Within rSCAN, RbAuF6 in R-3 is found to have a hole effective mass (harmonic mean over directions) of 4.769 m_0.

Ba3RhC3N3 in P63/m (+1.6% uniaxial strain along [11-20]) was studied in r²SCAN, where its calculated direct gap E_g,dir equals 1.155 eV.

Within LDA, La2SnI2 in R-3m is found to have a calculated E_g of 0.25 eV.

Pb3ZnS4 in Pmn21 was studied in PET-MAD-S 1.6 (machine-learned potential) (remark: without LO-TO splitting), where its top zone-centre optical mode equals 279 cm^-1.